DFT results

α-cristobalite SiO₂(101) surface with 4.9 single silanol groups per nm², band of the Si-O stretch of O bonded to Hf and Si (one mode per cell) at the reacting site after the step Hf-O-H* + Ti(OMe)4 → Hf-O-Ti(OMe)3* + MeOH (earlier: HfCl4 binds at O-H and loses Cl as HCl, then H2O replaces the grafted group's Cl with OH, releasing HCl (three times)), simulation cell of 1.6 nm²; r2SCAN+rVV10 (remark: not checked against measurements; the product may have lower forms); infrared intensity per cell for polarization perpendicular to the surface 230 km/mol
a-InGaZnO₄ (6.9 OH/nm²), band of the antisymmetric deformation of CH3 bonded to Si (4 modes per cell) at the reacting site after the step O-H* + O-SiMe2(NMe2)* → (O)2SiMe2* + HNMe2 (earlier: SiMe2(NMe2)2 binds at O-H and loses NMe2 as HNMe2), simulation cell of 1.2 nm²; r2SCAN+rVV10 (remark: not checked against measurements; one small patch, and a learned potential made the glass; the product may have lower forms); infrared intensity per cell for polarization perpendicular to the surface 1.9 km/mol
uncovered (111) face of iridium, band of the C-H stretch of CH bonded to two C and Pt (2 modes per cell) at the reacting site after the step Pt(MeCp)Me3 → C9H15Pt* + H* (Pt(MeCp)Me3 dissociates at a C-H bond of the ring's methyl), simulation cell of 1.0 nm²; DFT (PBEsol) (remark: not checked against measurements; the product may have lower forms); infrared intensity per cell for polarization perpendicular to the surface 0.2 km/mol
bare Mo(110), band of the Mo-O stretch of O bonded to C and three Mo (mixed with the skeletal bend at Mo bonded to 10 Mo and O; the lower in wavenumber of 2 such; one mode per cell) at the reacting site before the step OMe* → O* + CH3* (earlier: OMe is adsorbed alone), 1.1 nm² cell; rev-vdW-DF2 (remark: not checked against measurements); infrared intensity per cell for polarization perpendicular to the surface 0.1 km/mol
bare silicon (001) surface with a 2×1 reconstruction, band of the scissor of GeH2 bonded to Ge (mixed with the scissor of GeH2 bonded to two Ge; one mode per cell) at the reacting site after the step Ge2H6(g) → Ge2H5* + H* (at neighbouring atoms of two dimers in one row (bare Si and bare Ge)), simulation cell of 2.4 nm²; DFT (PBEsol) (remark: not checked against measurements; the product may have lower forms); infrared intensity per cell for polarization perpendicular to the surface 0.3 km/mol
uncovered (0001) face of ruthenium, band of the symmetric stretch of H bonded to B and Ru (the lower in wavenumber of 2 such; one mode per cell) at the reacting site after the step BH3 → BH2* + H*, simulation cell of 1.0 nm²; DFT (PBEsol) (remark: not checked against measurements; the product may have lower forms); infrared intensity per cell for polarization perpendicular to the surface 0.0 km/mol
amorphous Si₃N₄ at surface coverages of 4.3 nm⁻² for NH₂ and 4.3 nm⁻² for NH, band of the rock of NH2 bonded to Si (the lower in wavenumber of 2 such; one mode per cell) at the reacting site after the step N-H* + Hf(NMe2)4 → N-Hf(NMe2)3* + HNMe2, simulation cell of 1.2 nm²; rev-vdW-DF2 (remark: not checked against measurements; one small patch, and a learned potential made the glass; the product may have lower forms); infrared intensity per cell for polarization perpendicular to the surface 0.0 km/mol
Ge(100)-(2×1)-H phase with all dimers doubly occupied as H–Ge–Ge–H, band of the wag of CH2 bonded to C and N (mixed with the umbrella of CH3 bonded to C; 3 modes per cell) at the reacting site after the step Ge-H* + Hf(NEtMe)4 → Ge-Hf(NEtMe)3* + HNEtMe, simulation cell of 1.3 nm²; r2SCAN+rVV10 (remark: not checked against measurements; the product may have lower forms); infrared intensity per cell for polarization perpendicular to the surface 11 km/mol
OH-covered monoclinic HfO₂(1̄11) (2.3 terminal OH nm⁻², 2.3 bridging OH nm⁻²), band of the O-H stretch of hydrogen-bonded OH bonded to two Hf (the higher in wavenumber of 2 such; one mode per cell) at the reacting site after the step O-H* + SiCl4 → O-SiCl3* + HCl, simulation cell of 1.3 nm²; DFT (PBEsol) (remark: not checked against measurements; the product may have lower forms; rough, from few k-points); in-plane IR intensity per cell (x + y) 1600 km/mol
bare AlN(101̄0), band of the antisymmetric Al-N stretch of N bonded to three Al and Hf (the 3rd highest in wavenumber of 3 such; one mode per cell) at the reacting site after the step Hf(NMe2)4 → Hf(NMe2)3* + NMe2*, simulation cell of 0.9 nm²; DFT (PBEsol) (remark: not checked against measurements; the product may have lower forms; rough, from few k-points); in-plane IR intensity per cell (x + y) 860 km/mol
bare InAs(110), band of the umbrella of CH3 bonded to N (mixed with the antisymmetric deformation of CH3 bonded to Si; 2 modes per cell) at the reacting site after the step SiMe3(NMe2) → SiMe3* + NMe2*, simulation cell of 1.6 nm²; DFT (PBEsol) (remark: not checked against measurements; the product may have lower forms; rough, from few k-points); in-plane IR intensity per cell (x + y) 11 km/mol
hydroxylated bixbyite In2O3(111), with 3.4 bridging OH per nm², band of the symmetric Mo-O stretch of O bonded to In and Mo (one mode per cell) at the reacting site after the step O-H* + MoO2Cl2 → O-MoO2Cl* + HCl, 1.8 nm² cell; rev-vdW-DF2 (remark: not checked against measurements; the product may have lower forms); infrared intensity per cell for polarization perpendicular to the surface 81 km/mol
GaAs(110) passivated with one OH group on every outermost Ga and one H atom on every outermost As, band of the O-H stretch of weakly hydrogen-bonded OH bonded to Ga (one mode per cell) at the reacting site after the step O-H* + SiMe3(NMe2) → O-SiMe3* + HNMe2, simulation cell of 1.4 nm²; r2SCAN+rVV10 (remark: not checked against measurements; the product may have lower forms); infrared intensity per cell for polarization perpendicular to the surface 37 km/mol
Si₀.₅Ge₀.₅(100) with OH on the Si atom and H on the Ge atom of every dimer, alternating sides along the row, band of the antisymmetric deformation of CH3 bonded to N (12 modes per cell) at the reacting site after the step O-H* + Hf(NMe2)4 → O-Hf(NMe2)3* + HNMe2, simulation cell of 1.2 nm²; rev-vdW-DF2 (remark: not checked against measurements; one random arrangement of the alloy; the product may have lower forms); infrared intensity per cell for polarization perpendicular to the surface 23 km/mol